Calculated properties

A (100) film of CsBi2F7 (about 7 Å thick (on the ordered crystal's own axes), with H for the outermost F) was studied in DFT-PBEsol, where its height between the outermost atoms equals 7.332 Å and its distance from a replaced site to the nearest atom of the rest of the film equals 1.818 Å.

Within MACE-MPA-0 (machine-learned potential), the (0 0 1) facet of Ni8PtCo2 (C2/m, no. 12) (10.7 Å thick layer) is found to have a surface energy of 2.90 J/m2.

PdNbSi (Pnma, no. 62) was studied in r2SCAN+D3(BJ)-ATM, where its formation energy equals -0.74 eV/atom.

Within N12, the (1 1 0) facet of MgSr8Ba2 (C2/m, no. 12) (18.2 Å thick layer) is found to have a density of states within about 0.2 eV of the Fermi level of 1.425 states/eV per atom.

The (1 1 0) facet of TaHfC2 (P4/nmm, no. 129) (4.5 Å thick layer) was studied in DFT-r2SCAN, where its work function equals 3.04 eV.

Within PET-OMat-S (machine-learned potential), the (1 0 0) facet of Al2Ni3Co2 (C2/m, no. 12) (3.7 Å thick layer) is found to have a surface energy of 2.21 J/m2.

NaGaCl4 (P212121) was studied in DFT-PBEsol, where its formation energy equals -1.44 eV/atom.

Within DFT-r2SCAN, the (10-10) surface of CaPd4Ga2Al (R-3m) (6.2 Å film) is found to have a calculated band gap of 0.00 eV.

MnCo3Ni3 (P63/m) was studied in SevenNet-0 (machine-learned potential), where its volume equals 11.0 Å³/atom.

Within HSEsol, AuPdSrAsSb (P4/nmm, no. 129) is found to have a density of states within about 0.4 eV of the Fermi level of 0.324 states/eV per atom.

Within DFT (LDA), a Hg-for-Ga substitution (3-fold site) in FeGa3 (iron trigallide) (P42/mnm, no. 136) (on 1 of 24 sublattice sites) is found to have a net spin moment of the cell of 0.979 μB and a largest spin moment on one atom of 0.556 μB.

Within DFT-HSE06, the (110) surface of ScZrZn2 (P4/mmm) (6.9 Å film) is found to have a work function of 3.90 eV.

Within LDA+SOC, the (10-10) facet of La2Mg6Ge3 (P-62m, no. 189) (21.3 Å thick layer) is found to have a density of states within about 0.2 eV of the Fermi level of 0.324 states/eV per atom.

Within DFT-r2SCAN, the neutral Si vacancy (site 2 of 3) in GeSi5C5Sn (P2, no. 3) (24-atom cell, μ_i = μ_i(pure element)) is found to have a formation energy of 2.31 eV.

Within N12-SX, a Sb-for-Bi substitution (site 1 of 2) in a sheet of ordered Sn0.5Ge0.5Bi2Te4 (25% Sb doping) is found to have an ionization energy of 4.99 eV.

An Ag-for-Zn substitution (next to 4 Al, 4 Ta and 4 Zn) in Al3Zn3Ta2 (Pmmm, no. 47) (on 1 of 12 sublattice sites) was studied in DFT-r2SCAN, where its substitution energy equals 0.34 eV.

Within MS1, Ge7S2Se4Te (Cm, no. 8) is found to have a calculated widest gap near the Fermi level of 0.246 eV and a calculated gap between filled and empty levels of 0.246 eV.

A Ca-for-Sr substitution in PtMg11Sr (C2/m, no. 12) (on 1 of 4 sublattice sites) was studied in DFT-HSE06, where its substitution energy equals 0.11 eV.

Within DFT-r2SCAN, SnCu4Au4 (I4/m, no. 87) is found to have a calculated band gap of 0.00 eV.

A neutral F vacancy in Na2IrF6 (P-31m) (27-atom cell) was studied in DFT-r2SCAN, where its largest shift of a host atom equals 0.257 Å.

Ag2TeI6 (R-3, no. 148) was studied in HSE06+D3, where its shear modulus (Hill average) equals 5.34 GPa, its Young's modulus (Hill average) equals 13.79 GPa, its elastic constant C11 equals 29.54 GPa, its elastic constant C12 equals 13.33 GPa, its elastic constant C13 equals 4.91 GPa and its elastic constant C33 equals 10.75 GPa.

Within BEEF-vdW, the (0 1 0) facet of IrSi (iridium monosilicide) (P21/c, no. 14) (20.5 Å thick layer) (remark: doubtful: it includes the strain energy of another functional's geometry) is found to have a surface energy of 2.07 J/m2.

C substituting for N in ZnAlNO (Pca21) (1 in 8) was studied in DFT (LDA), where its net spin moment of the cell equals 1 μB and its largest spin moment on one atom equals 0.564 μB.

The neutral O vacancy (5-fold site) in TcNa4O5 (I4, no. 79) (30-atom cell, μ_i = μ_i(pure element)) was studied in MACE-MPA-0 (machine-learned potential), where its formation energy equals 3.70 eV.